## clean CoSi2(111) surface with Si–Co–Si trilayer termination, Cl atom (bonded to Si and Co of the surface) of reacted TiCl4 (split into Cl3Ti (on Co and Si) and Cl (on Co and Si)), at a coverage of 0.91/nm²
PBEsol ΔSCF on r2SCAN+rVV10 geometries results
remark: not checked against measurements; other products may be lower
BE(Cl 2p3/2) + Φ(adsorbate-free surface) − BE(Cl 2p3/2, Cl bonded to Ti in TiCl4 gas): -1.85 eV